| formula | space group | system | expt. | method | remark | result |
|---|---|---|---|---|---|---|
| AlGa2AsSb2 | - | (010)-oriented film, about 9 Å thick ({100} on the underlying tetragonal axes), with P for the outermost As | - | HSE06@PBE | - | computed minimum direct band gap 1.252 eV |
| GeSi3C3Sn | P3m1, trigonal | In_{Ge} center, 1 in 4 | - | LDA | doubtful: it includes the strain energy of another functional's geometry | ΔE_sub 0.56 eV |
| gamma-zirconium monohydride | P42/mmc, tetragonal | H_{i}^× center, 32-atom cell, Zr-rich | - | PBEsol | - | E_form 0.11 eV |
| orthorhombic LISe | - | (010) facet, 4.3 Å film | - | PBE | - | electron affinity 3.94 eV |
| Ge2Sn | P-3m1, trigonal | (11-20) facet, 6.4 Å film, hydrogen-capped | - | r2SCAN | - | IP 4.79 eV |
| titanium monosilicide (TiSi) | Cmmm, orthorhombic | - | TiSi (orthorhombic, Pnma): formation enthalpy = -39.2 kcal/mol, or -0.85 eV/atom | r2SCAN | doubtful: it includes the strain energy of another functional's geometry | ΔHf -0.53 eV per atom |
| NiCoGeSi | P21, monoclinic | (001) facet, 9.1 Å film | - | SevenNet-l3i5 (machine-learned potential) | - | E_surf 0.78 J/m^2 |
| B2Al3P4As | R3m, rhombohedral | B_{Al}^× center (site 3 of 3), 40-atom cell, from the pure elements | - | LDA | doubtful: it includes the strain energy of another functional's geometry | E_form 1.04 eV |
| AlCu6Ir | P4/mmm, tetragonal | Au_{Ir} center, 1 in 4 | - | PBE | - | ΔE_sub -0.32 eV |
| CoFe | Cmmm | (100) surface, 5.6 Å film | - | PBEsol | - | WF 4.25 eV |
| WNbTe2S2 | - | nanosheet | - | PBE | doubtful: it includes the strain energy of another functional's geometry | ΔHf -0.58 eV per atom |
| HAlO2 | Pa-3, cubic | (001) facet, 11.9 Å film | - | HSE06@PBE | - | electron affinity 2.27 eV |